DFT results

Q: What does RPBE//rev-vdW-DF2 give for the dissociation of adsorbed ZnF into adsorbed Zn and F on Pt(111) (remark: this method puts whole depositions too far uphill)?
A: The energy change of the surface reaction, each species adsorbed on its own is 1.40 eV.

Task: estimate the r²SCAN-D4//rev-vdW-DF2 result for solid Ag2(C10H19N2)2 (C10H19N2 has SMILES CC(C)(C)N=C1CCC(C)(C)[N-]1) (2 formula units per primitive cell of the P21/c molecular crystal) (remark: the same calculation in rev-vdW-DF2 missed its lab check on differences between like compounds; melting and decomposition are ignored; this method overstates metal-organics' vapor pressures, on average over tenfold; a very soft mode may overstate the entropy and pressure).
Answer: vapour pressure at 25 °C expressed as log₁₀(p/Pa) -7.8, vapour pressure at 200 °C expressed as log₁₀(p/Pa) 1.6, vapour pressure at 250 °C expressed as log₁₀(p/Pa) 3.1, vapour pressure at 300 °C expressed as log₁₀(p/Pa) 4.4 and sublimation point at 1 Torr 489 K

Task: estimate the ωB97X-D3(BJ) result for gaseous Cr(C6H6)⁻ (sextet, in loosely held pieces, anion of: (benzene)chromium).
Answer: net Hirshfeld charge on the Cr atom -0.88 e and spin population (Hirshfeld) of the chromium atom 5.00

Task: estimate the HSE06 ΔSCF on r²SCAN+rVV10 geometries result for an O atom (in C4H11HfO2; bonded to C and Hf; one of 2 alike) of the adsorbed product of the step O-Hf(OEt)3* → O-HfH(OEt)2* + MeCH=O (earlier: Hf(OEt)4 monomer binds at O-H and loses OEt as EtOH) on hydroxylated α-cristobalite SiO2(101) (single silanols, 4.9 OH/nm²) (adsorbed at a surface density of 0.61 × 10¹⁴ per cm²) (remark: not checked against measurements; the product may have lower forms).
Answer: core-level O 1s binding-energy shift (relative to O bonded to C and Hf in gaseous Hf(OEt)4, a mean over 4 such atoms) 0.18 eV

Q: What does rev-vdW-DF2 give for the Si3H8* → SiH3SiH2SiH2* + H* step on Si-terminated CoSi2(111) at a CH2CHCH2 precoverage of 6.3 nm⁻² (slab area 1.12 × 10⁻¹⁴ cm² per cell) (remark: not checked against measurements; the surface itself rearranges; the layer rearranges into a higher form than its reference, and a lower one may exist; an adsorbed state may be short-lived; the search may have missed a lower arrangement of the layer)?
A: The energy change of the surface reaction, each species adsorbed on its own is 1.01 eV.

Q: What does r²SCAN with HSE06 band edges give for Pt on Al's site in Ga7AlAs8 [F-43m] (an ordered alloy) (remark: a further charge may be stable)?
A: The most positive stable charge is 1 e.

Q: What does r2SCAN give for an O atom (bonded to 3 Ga; 2.72 Å from the defect) at an O vacancy holding two H (charge 0; as two H on metals; the missing O was bonded to 2 Ga and 1 Zn; nearest metals Ga at 1.7 Å, Zn at 2.6 Å, Ga at 2.6 Å, Ga at 3.1 Å and Ga at 3.1 Å) in amorphous mixed oxide of indium, gallium and zinc in the atomic proportions 1:2:1 (remark: not checked against measurements; a learned potential made the glass; includes a lasting rearrangement of the glass; with the core hole its sign may differ)?
A: The initial-state O 1s binding energy relative to the average for oxygen in the defect-free film is 0.20 eV and the initial-state O 1s core-level binding energy shift relative to the same atom in the defect-free structure is -0.07 eV.

Task: estimate the BEEF-vdW + harmonic transition-state theory on rescaled rev-vdW-DF2 geometries and vibrations result for outward hopping of O at the Si termination of NbSi2(10-12) (O_sub → O_ads at 1.0 atoms nm⁻², minimum-energy sites, subsurface site taken within the first 2.15 Å) (remark: not checked against measurements; the saddle leads to a state with a displaced host atom).
Answer: log10 of the rate coefficient in 1/s at 200 °C 11.9, log10 of the rate coefficient in 1/s at 300 °C 12.1 and log10 of the rate coefficient in 1/s at 400 °C 12.2